Within HSE06, a Bi substitutional on Hf (Bi_Hf) in HfO₄Si (#141) (total spin moment of 1 μB in the 0 charge state and 0 μB in the -1 charge state) is found to have an acceptor level (0/-1) above E_v of 2.06 eV and an acceptor level (0/-1) below E_c of 5.18 eV.
Within r2SCAN, a Cr substitutional on Ti (Cr_Ti) in antiferrodistortive O₃SrTi (total spin moment of 1 μB in the +1 charge state and 2 μB in the 0 charge state) (remark: depends on the cell's size; may include a distortion of the host itself; this method missed its lab check) is found to have a donor level (+1/0) above E_v of 0.70 eV and a donor level (+1/0) below E_c of 1.60 eV.
Within r²SCAN with HSE06 band edges, a vanadium substitutional on Al in Al₇N₈Sc (#8) (alloy with ordered site occupancy, 2a crystallographic site with 4 adjacent nitrogen atoms, 1.91 Å away on average) (remark: less sure for a partly filled d or f shell; a charge may not be stable; the host's gap may be too narrow; this method missed its lab check) is found to have a double acceptor level (-1/-2) above E_v of 5.15 eV and a double acceptor level (-1/-2) below E_c of 0.20 eV.
Within DD-RSH-CAM, Rh on In's site in InAl3P4 (P-43m) (an ordered alloy) (remark: less sure for a partly filled d or f shell; a charge may not be stable) is found to have a double donor level (+2/+1) above E_v of 0.22 eV, a double donor level (+2/+1) below E_c of 2.33 eV, a double acceptor level (-1/-2) above E_v of 2.46 eV and a double acceptor level (-1/-2) below E_c of 0.09 eV.
Within HSE06, Si on La's site in hexagonal La2O3 (P-3m1) (net spin 1 μB at charge 0 and 0 μB at charge -1, in a metastable form at charge 0) (remark: one charge is never the lowest (negative U)) is found to have an acceptor level (0/-1) above E_v of 3.59 eV and an acceptor level (0/-1) below E_c of 1.65 eV.
Ge on Al's site next to Mg on Al's site in alpha-Al2O3 (R-3c) (in its lowest form at each charge) was studied in HSEsol (remark: the pair may not be bound; its two charges lie on unlike sites or axes; not checked against measurements), where its transition level (0/-2) above E_v equals 6.24 eV, its d(E_T − E_V)/dp, 0/-2 level equals 36 meV/GPa and its pressure coefficient of the (0/-2) transition level relative to the conduction band, as depth below the CBM equals 13 meV/GPa.
A Mg substitutional on Ge (Mg_Ge) in hexagonal GeO₂ (lowest-energy configuration for each charge state) was studied in HSE06 (remark: not checked against measurements), where its double acceptor level (-1/-2) above E_v equals 2.83 eV, its d(E_T − E_V)/dp, -1/-2 level equals -4 meV/GPa and its pressure coefficient of the (-1/-2) transition level relative to the conduction band, as depth below the CBM equals 60 meV/GPa.
Nb on W's site beside F on S's site in free-standing monolayer 2H-WS₂ was studied in dielectric-dependent range-separated hybrid r²SCAN (remark: depends on the cell's size; a charge is only barely stable; such values missed their lab check), where its donor level (+1/0) above E_v equals 0.06 eV, its donor level (+1/0) below E_c equals 2.86 eV and its Fermi-level position of the +1/0 charge-state transition, with the vacuum level as zero equals -6.37 eV.
Within HSE06, Rh on Pb's site in tetragonal PbTiO3 (P4mm) (remark: less sure for a partly filled d or f shell; the host's gap is unsure) is found to have a donor level (+1/0) above E_v of 0.84 eV, a donor level (+1/0) below E_c of 2.28 eV, an acceptor level (0/-1) above E_v of 1.43 eV and an acceptor level (0/-1) below E_c of 1.69 eV.
An Ag substitutional on Al (Ag_Al) in AlInP₂ (#115) was studied in DD-RSH-CAM (remark: less sure for a partly filled d or f shell; a charge may not be stable), where its transition level (+2/0) above E_v equals 0.10 eV and its transition level (+2/0) below E_c equals 2.28 eV.
In adatom on a freestanding 1T-phase HfSe₂ monolayer was studied in rev-vdW-DF2 (remark: a shallow level, mostly set by the cell's size; depends on the cell's size; such values missed their lab check), where its donor level (+1/0) above E_v equals 0.37 eV, its donor level (+1/0) below E_c equals 0.20 eV and its Fermi-level position of the +1/0 charge-state transition, with the vacuum level as zero equals -5.32 eV.
Sn on Hf's site next to W on Hf's site in monoclinic HfO2 (P21/c) (in its lowest form at each charge) was studied in r2SCAN (remark: its two charges lie on unlike sites or axes; not checked against measurements), where its donor level (+1/0) above E_v equals 2.83 eV, its d(E_T − E_V)/dp, +1/0 level equals 11 meV/GPa and its pressure coefficient of the (+1/0) transition level relative to the conduction band, as depth below the CBM equals -5 meV/GPa.
substitutional Ti at the W site in a freestanding 2H-WSe₂ monolayer under a compressive biaxial strain of 2% was studied in HSE06 (remark: such values missed their lab check), where its double acceptor level (-1/-2) above E_v equals 1.62 eV, its double acceptor level (-1/-2) below E_c equals 0.53 eV and its Fermi-level position of the -1/-2 charge-state transition, with the vacuum level as zero equals -3.78 eV.
The Au interstitial (Auᵢ) in ceria (CeO₂) (#225) was studied in r²SCAN with HSE06 band edges (remark: a lower state may be missing; spin-orbit coupling matters here, and is left out; less sure for a partly filled d or f shell; r2SCAN misplaces the host's 4f levels; the host's gap may be too narrow), where its transition level (+3/+1) above E_v equals 1.64 eV and its transition level (+3/+1) below E_c equals 1.99 eV.
Within HSE06, the W interstitial (Wᵢ) in sellaite (F₂Mg) (remark: a lower state may be missing; spin-orbit coupling matters here, and is left out; less sure for a partly filled d or f shell; an unsure finite-size correction; the carriers may be the host's own; a charge may not be stable; the host's gap may be too narrow; this method missed its lab check) is found to have a transition level (+5/+4) above E_v of 1.43 eV and a transition level (+5/+4) below E_c of 8.04 eV.
The Pd interstitial (Pdᵢ) in zincblende CdS (#216) was studied in HSE06 (remark: a lower state may be missing; less sure for a partly filled d or f shell; this method missed its lab check), where its donor level (+1/0) above E_v equals 0.94 eV and its donor level (+1/0) below E_c equals 1.17 eV.
The complex formed by a N substitutional on O and a Ge substitutional on Zr (N_O–Ge_Zr) in monoclinic O₂Zr (lowest-energy configuration for each charge state) was studied in r2SCAN (remark: its two charges lie on unlike sites or axes; not checked against measurements), where its transition level (+1/-1) above E_v equals 1.42 eV, its d(E_T − E_V)/dp, +1/-1 level equals 9 meV/GPa and its pressure coefficient of the (+1/-1) transition level relative to the conduction band, as depth below the CBM equals -8 meV/GPa.
a vacancy of S in free-standing monolayer PdS2 (pentagonal) was studied in HSE06 (remark: a charge is only barely stable; such values missed their lab check), where its acceptor level (0/-1) above E_v equals 2.04 eV, its acceptor level (0/-1) below E_c equals 0.15 eV and its Fermi-level position of the 0/-1 charge-state transition, with the vacuum level as zero equals -4.16 eV.
Within r²SCAN+rVV10, Al_Ge in a puckered GeSe single layer without substrate (remark: such values missed their lab check) is found to have a donor level (+1/0) above E_v of 0.39 eV, a donor level (+1/0) below E_c of 1.22 eV, a Fermi-level position of the +1/0 charge-state transition, with the vacuum level as zero of -4.60 eV, an acceptor level (0/-1) above E_v of 1.10 eV, an acceptor level (0/-1) below E_c of 0.51 eV and a Fermi-level position of the 0/-1 charge-state transition, with the vacuum level as zero of -3.89 eV.
The complex formed by the H interstitial and a Mg substitutional on Si (Hᵢ–Mg_Si) in beta-N₄Si₃ (total spin moment of 1 μB in the -2 charge state and 0 μB in the -3 charge state) was studied in r2SCAN (remark: one charge is never the lowest (negative U); it has rearranged away from the named sites; the pair isn't bound at some charges; this method missed its lab check), where its triple acceptor level (-2/-3) above E_v equals 3.03 eV and its triple acceptor level (-2/-3) below E_c equals 1.96 eV.
Within HSE06, the complex formed by a Si substitutional on As and a Cu substitutional on Ga (Si_As–Cu_Ga) in zincblende AsGa (lowest-energy configuration for each charge state) (remark: the pair may not be bound; one charge would lose its carrier to a band) is found to have a triple acceptor level (-2/-3) above E_v of 1.34 eV.
Potassium substituting for zinc in MgZnSe2 (P-4m2) (an ordered alloy) was studied in HSE06 (remark: a lower state may be missing; a charge may not be stable; the host's gap may be too narrow; not checked against measurements), where its donor level (+1/0) above E_v equals 0.46 eV, its donor level (+1/0) below E_c equals 2.49 eV, its acceptor level (0/-1) above E_v equals 0.49 eV and its acceptor level (0/-1) below E_c equals 2.45 eV.
O_i in amorphous InGaZnO₄ generated with a cooling rate of 3 K/ps (at a site where it rests at charge 0 as a peroxide ion, with O bonded to Zn at 2.08 Å, Ga at 2.20 Å, Zn at 2.21 Å, and O bonded to Ga at 1.93 Å, In at 2.20 Å) was studied in HSE06 (remark: a learned potential made the glass; not checked against measurements, and a related check on crystals missed; one site in one model; includes a lasting rearrangement of the glass), where its transition level (0/-2) above E_v equals 1.43 eV.
Within HSE06, the complex formed by a Zn-site vacancy and a Ga substitutional on Zn (V_Zn–Ga_Zn) in wurtzite OZn (lowest-energy configuration for each charge state) (remark: its two charges lie on unlike sites or axes; not checked against measurements) is found to have an acceptor level (0/-1) above E_v of 0.82 eV, a d(E_T − E_V)/dp, 0/-1 level of -7 meV/GPa and a pressure coefficient of the (0/-1) transition level relative to the conduction band, as depth below the CBM of 23 meV/GPa.
Within r²SCAN with HSE06 band edges, a Sb substitutional on Se (Sb_Se) in MgSe₄Zn₃ (#215) (alloy with an ordered atomic arrangement) (remark: the host's gap may be too narrow; this method missed its lab check) is found to have a donor level (+1/0) above E_v of 0.59 eV, a donor level (+1/0) below E_c of 2.05 eV, an acceptor level (0/-1) above E_v of 1.34 eV and an acceptor level (0/-1) below E_c of 1.30 eV.
A F substitutional on P (F_P) in Al₃GaP₄ (#215) (alloy with an ordered atomic arrangement) was studied in r²SCAN with HSE06 band edges, where its transition level (+2/0) above E_v equals 1.08 eV and its transition level (+2/0) below E_c equals 1.23 eV.
Within HSE06, Gd on Ba's site in tetragonal BaTiO3 (P4mm) (remark: the perfect host is probably unstable at 0 K; the host's gap is unsure; this method missed its lab check; 4f levels left out) is found to have a donor level (+1/0) above E_v of 3.34 eV and a donor level (+1/0) below E_c of 0.00 eV.
Within DD-RSH-CAM, B on O's site in Si2ON2 (Cmc21) (remark: an unsure finite-size correction; the carriers may be the host's own; a charge may not be stable; the host's gap may be too wide) is found to have a transition level (+5/+3) above E_v of 0.74 eV and a transition level (+5/+3) below E_c of 7.39 eV.
iridium interstitial in amorphous hydrogenated silicon, 10 at.% hydrogen (averaged over cells with only the lowest-energy site of each counted) was studied in DD-PBE0 on r²SCAN geometries (remark: not checked against measurements; a learned potential made the glass; an electronic state is unsure), where its donor level (+1/0) above E_v equals 0.51 eV and its acceptor level (0/-1) above E_v equals 0.78 eV.
Within HSE06 on r²SCAN geometries, an Ga atom dissolved interstitially in amorphous LaAlO₃ (averaged over cells with only the lowest-energy site of each counted) (remark: not checked against measurements; a learned potential made the glass; charge or spin leaves the guest in some cells) is found to have a donor level (+1/0) above E_v of 4.37 eV.
A Br substitutional on F (Br_F) in cubic CaF₂ was studied in DD-RSH-CAM (remark: the host's gap may be too wide), where its transition level (+2/0) above E_v equals 4.83 eV, its transition level (+2/0) below E_c equals 8.51 eV, its acceptor level (0/-1) above E_v equals 12.44 eV, its acceptor level (0/-1) below E_c equals 0.91 eV, its double acceptor level (-1/-2) above E_v equals 12.87 eV and its double acceptor level (-1/-2) below E_c equals 0.48 eV.
Within r²SCAN with HSE06 band edges, F on As's site in luzonite Ga3AlAs4 (P-43m) (an ordered alloy) (remark: a charge may not be stable) is found to have a transition level (0/-2) above E_v of 1.40 eV and a transition level (0/-2) below E_c of 0.27 eV.